Simulation summary

PET-OMAD-S (machine-learned potential) gives Cs2BaCd2Se4 (C2/m) (+3.6% uniaxial strain along [100], other dimensions held) a strain energy of 5.431 meV per atom and a uniaxial tensile stress (negative in compression) of 1.347 GPa.
vdW-DF-C09 gives LaBN2 (R-3m) (-2.25% biaxial strain in the (10-10) plane, other dimensions held) a strain energy of 14.29 meV per atom and an average of the two in-plane principal stresses (tension taken as positive) of -6.362 GPa.
PBEsol predicts that magnesium cyanamide (R-3m) (+3% uniaxial strain along [0001]) has a strain energy of 10.41 meV per atom and a uniaxial tensile stress (negative in compression) of 10.51 GPa.
LDA predicts that Rb2LiBi (Cmcm) (+2% biaxial strain in the (001) plane, other dimensions held) has a strain energy of 2.920 meV per atom and an average of the two in-plane principal stresses (tension taken as positive) of 0.642 GPa.
r2SCAN gives SiSn (Imm2) (-4.5% uniaxial strain along [001], other dimensions held) a strain energy of 17.66 meV per atom and a uniaxial tensile stress (negative in compression) of -4.429 GPa.
r2SCAN predicts that stannite-type Cu2HgSiTe4 (+0.8% uniaxial strain along [100]) has a strain energy of 0.238 meV per atom and a uniaxial tensile stress (negative in compression) of 0.342 GPa.
PBEsol gives TiAuIn (F-43m) (+3% biaxial strain in the (001) plane) a strain energy of 16.32 meV per atom and an average of the two in-plane principal stresses (tension taken as positive) of 4.334 GPa.
r2SCAN+D3(BJ) gives 2H-tin disulfide (P-3m1) (-1% uniaxial strain along [1-100]) a strain energy of 0.940 meV per atom and a uniaxial tensile stress (negative in compression) of -1.272 GPa.
PBEsol gives Rb2SeBr4 (I4/mmm) (+2% biaxial strain in the (110) plane, other dimensions held) a strain energy of 2.041 meV per atom and an average of the two in-plane principal stresses (tension taken as positive) of 0.417 GPa.
r2SCAN predicts that anatase titanium dioxide (I41/amd) (+2% biaxial strain in the (100) plane) has a strain energy of 7.999 meV per atom and an average of the two in-plane principal stresses (tension taken as positive) of 5.601 GPa.
r2SCAN+D3(BJ) predicts that SeO2 (P42/mbc) (+0.75% shear strain between [110] and [001]) has a strain energy of 0.024 meV per atom and a τ_shear of 0.066 GPa.
PBEsol gives ScTl2InCl6 (R3) (+3% uniaxial strain along [1-100], other dimensions held) a strain energy of 2.590 meV per atom and a uniaxial tensile stress (negative in compression) of 0.882 GPa.
LDA predicts that InAlN2 (R-3m) (+0.8% biaxial strain in the (11-20) plane) has a strain energy of 2.031 meV per atom and an average of the two in-plane principal stresses (tension taken as positive) of 3.856 GPa.
MS1 gives ferroelectric LiTaO3 (R3c) (-3% uniaxial strain along [0001]) a strain energy of 7.522 meV per atom and a uniaxial tensile stress (negative in compression) of -7.091 GPa.
PET-MAD-S 1.6 (machine-learned potential) predicts that Mg3Pb4S7 (R-3m) (+2.25% uniaxial strain along [0001], other dimensions held) has a strain energy of 4.178 meV per atom and a uniaxial tensile stress (negative in compression) of 2.598 GPa.
rigid-ion Morse (force field) gives ZrO2 (P42/nmc) (+2% biaxial strain in the (100) plane) (remark: doubtful) a strain energy of 14.02 meV per atom and an average of the two in-plane principal stresses (tension taken as positive) of 9.803 GPa.
r2SCAN predicts that chalcopyrite silver gallium sulfide (-1.5% biaxial strain in the (001) plane) has a strain energy of 1.927 meV per atom and an average of the two in-plane principal stresses (tension taken as positive) of -0.975 GPa.
r2SCAN predicts that Pb2Sn2Se2TeS (Cm) (-1.6% uniaxial strain along [010]) (remark: doubtful: the cells may differ in a second way, such as a distortion that only some of them made, so their differences needn't come from the stated change) has a strain energy of 1.961 meV per atom and a uniaxial tensile stress (negative in compression) of -0.981 GPa.
HSE06+D3(BJ) gives tetradymite-type Sb2SeTe2 (R-3m) (+2.25% shear strain between [1-100] and [0001]) a strain energy of 1.552 meV per atom and a τ_shear of 0.719 GPa.
r2SCAN+D3(BJ) predicts that Ba2LaTaO6 (C2/m) (-3% biaxial strain in the (001) plane) has a strain energy of 17.02 meV per atom and an average of the two in-plane principal stresses (tension taken as positive) of -5.778 GPa.
r2SCAN+D3(BJ)-ATM predicts that SrCaO2 (I41/amd) (-3% uniaxial strain along [110]) has a strain energy of 7.356 meV per atom and a uniaxial tensile stress (negative in compression) of -5.146 GPa.
r2SCAN gives α-WSnO4 (+1.5% biaxial strain in the (001) plane, other dimensions held) a strain energy of 3.780 meV per atom and an average of the two in-plane principal stresses (tension taken as positive) of 2.826 GPa.
PBEsol gives SnSiGe2 (Pmm2) (-1.6% uniaxial strain along [100]) a strain energy of 2.092 meV per atom and a uniaxial tensile stress (negative in compression) of -1.736 GPa.
rigid-ion Morse (force field) gives strontium orthogermanate (I4/mmm) (+1% biaxial strain in the (001) plane) a strain energy of 1.603 meV per atom and an average of the two in-plane principal stresses (tension taken as positive) of 1.895 GPa.
SevenNet-0 (machine-learned potential) gives CaIn2PbBr6 (R3) (+3% uniaxial strain along [0001]) a strain energy of 0.568 meV per atom and a uniaxial tensile stress (negative in compression) of 0.144 GPa.
LDA predicts that rock-salt BaTe (Fm-3m) (-1.5% biaxial strain in the (001) plane) has a strain energy of 6.239 meV per atom and an average of the two in-plane principal stresses (tension taken as positive) of -1.728 GPa.
PET-OMAD-S (machine-learned potential) predicts that TlInS (Cmcm) (-2.4% biaxial strain in the (001) plane) has a strain energy of 8.284 meV per atom and an average of the two in-plane principal stresses (tension taken as positive) of -2.220 GPa.
r2SCAN0 gives Cd2Hg2ZnSe5 (R3m) (+2.4% biaxial strain in the (10-10) plane) a strain energy of 7.983 meV per atom and an average of the two in-plane principal stresses (tension taken as positive) of 1.960 GPa.
PBEsol predicts that ceria (CeO2) (Fm-3m) (+1.5% shear strain between [001] and [110]) has a strain energy of 0.542 meV per atom and a τ_shear of 0.904 GPa.
LDA predicts that lead diselenide (Pa-3) (-1.2% biaxial strain in the (111) plane) has a strain energy of 0.611 meV per atom and an average of the two in-plane principal stresses (tension taken as positive) of -0.272 GPa.
LDA predicts that Pb3SnSe4 (R-3m) (-2% biaxial strain in the (0001) plane) has a strain energy of 5.927 meV per atom and an average of the two in-plane principal stresses (tension taken as positive) of -1.795 GPa.
GAM gives Hg4ZnSe2Te3 (R3m) (-3% biaxial strain in the (11-20) plane, other dimensions held) a strain energy of 15.94 meV per atom and an average of the two in-plane principal stresses (tension taken as positive) of -2.435 GPa.